Calculated properties

| Compound | Symmetry | Theory | Shear modulus μ [GPa] | Young modulus [GPa] |
|---|---|---|---|---|
| Tb₆AuTe₅ | C2/m | DFT-r2SCAN | 35 | 88 |
| epsilon-tricopper antimonide | - | DFT-PBEsol | 26 | 72 |
| BeGeAsP | Cc | r²SCAN+rVV10 | 65 | 155 |
| Sr₉In₄H | I4/m | r²SCAN+rVV10 | 11 | 29 |
| HgCd₃S₄ | P4̄3m | r²SCAN+rVV10 | 15 | 42 |
| Y₄In₂O | P2₁/m | DFT-r2SCAN | 30 | 76 |
| cobalt(II) perchlorate | R3̄ | DFT-r2SCAN | 14 | 31 |
| Ba₆Nb₅S₁₇ | P1 | DFT-r2SCAN | 10 | 28 |
| NaLiBi₂ | P4/mmm | DFT-r2SCAN | 14 | 37 |
| Ta₈Mo | I4/mmm | DFT-r2SCAN | 71 | 191 |
| La₂MoO₆ | I4₁/acd | r²SCAN+rVV10 | 50 | 131 |
| BiOsSb₁₄Te₂₄ | Cm | r²SCAN+rVV10 | 19 | 46 |